Simulation summary

SCAN predicts that Cs3AlGa2Bi3H3 (R3, no. 146) (remark: doubtful: it includes the strain energy of another functional's geometry) has a mixing energy relative to CsGaBiH and CsAlBiH in the P3m1 structure of 2.216 meV atom⁻¹.